First-principles data

CuGaAlO3(OH) (Pmn21) by r²SCAN+D4 => formation energy -2.0 eV/atom
Ba2HfTaO6 (P-3m1) by r²SCAN => formation energy -3.4 eV/atom
quartz-type gallium arsenate by r²SCAN => formation energy -1.6 eV/atom [observed: formation enthalpy = -240.6 kcal/mol, or -1.739 eV/atom (298 K)]
Ra2Ta2O7 (Cmcm) by r²SCAN+rVV10 => formation energy -3.3 eV/atom
La6InHf10Se6S20 (C2/m) by r²SCAN => formation energy -2.0 eV/atom
CaTe2O5 (P42/nbc) by r²SCAN => formation energy -1.7 eV/atom
Ti4Al3Bi (P4/nmm) by r²SCAN+rVV10 => formation energy -0.3 eV/atom
YNiB4 (Pbam) by r²SCAN => formation energy -0.6 eV/atom
Pt2Bi (P63/mmc) by r²SCAN+rVV10 => formation energy 0.1 eV/atom
BiSbSe2S (C2/m) by r²SCAN+D4 => formation energy -0.3 eV/atom
Ba3Mg2Cu2P4 (P-3m1) by HSE => formation energy -1.0 eV/atom
HgCd2ZnO4 (P1) by r²SCAN => formation energy -1.1 eV/atom